First-principles data

At the r2SCAN+D3(BJ) level, C32H30O8S2 (#2) (P = 2 GPa) (remark: without LO-TO splitting) shows a top zone-centre optical mode of 3239 cm^-1. At the r2SCAN+D3(BJ) level, Cl (#64) shows an electron effective mass of 2.85 m_e.